DFT results

Formula, Symmetry, Case, Functional, Remark, Result
KNa2VO4, I-42m, -, HSE06+BSE, -, binding energy of the lowest direct exciton 2.835 eV; energy of the lowest bright exciton 3.161 eV; refractive index at 589 nm with excitons 1.804
tetragonal HfNbPd, P4/nmm, -, HSE06 hybrid DFT, -, density of states within about 0.2 eV of the Fermi level 0.647 states/eV per atom
trigonal Mg2Hg2Se3Te, P3m1, under biaxial strain of +2% in the (0001) plane, SevenNet-l3i5+D3(BJ) (machine-learned potential), -, volume 30.0 Å³/atom
tetragonal LuAg2, I4/mmm, -, optB88-vdW, -, calculated band gap 0.00 eV
tetragonal SnCd3Te4, I-42m, -, DFT-LDA, -, formation energy -0.21 eV/atom
orthorhombic SbAlNP, P2221, -, r2SCAN meta-GGA, -, density 4.367 g/cm³; mean distance to the nearest neighbour 2.149 Å; lattice constant a 5.045 Å; lattice constant b 5.636 Å; lattice constant c 5.182 Å; mean distance from the Sb site to its 4 nearest neighbours 2.521 Å
monoclinic ZrSeHI, Cm, -, HSE06+D3, -, volume 20.7 Å³/atom
orthorhombic Al6P5As, Pmm2, -, DFT-LDA, -, formation energy -0.61 eV/atom
Ti4O, Pm-3m, -, DFT (PBEsol), -, phonon-limited resistivity at 300 K 25.6 μΩ cm
InYO2, R-3m, -, HSE06 hybrid DFT, without LO-TO splitting, highest zone-center phonon frequency 575 cm-1
trigonal Ga2C, P-3m1, using the Al2C cell parameters, r2SCAN meta-GGA, -, mean distance to the nearest neighbour 2.096 Å; mean distance from the Ga site to its 3 nearest neighbours 2.096 Å
tetragonal Hf3ZrSn2, P-4m2, under biaxial strain of -1.5% in the (001) plane, PET-OMat-S (machine-learned potential), without LO-TO splitting, highest zone-center phonon frequency 223 cm-1
triclinic YZr4O9, P1, pressure: 7.5 GPa, DFT (PBEsol), -, volume 11.6 Å³/atom
tetragonal SrCaHf2N4, P4mm, under biaxial strain of -0.8% in the (001) plane, r2SCAN+D3(BJ), -, "energy relative to the unstrained cell 1.421 meV/atom; mean in-plane stress, positive in tension -1.786 GPa"
hexagonal Mo4AlC2As, P-6m2, -, MACE-MPA-0 (machine-learned potential), without LO-TO splitting, highest zone-center phonon frequency 387 cm-1
trigonal MgCd3Zn2Se6, P3m1, "ε_biax = +2.4% in the (11-20) plane, all other strains zero", HSE06 hybrid DFT, without LO-TO splitting, highest zone-center phonon frequency 288 cm-1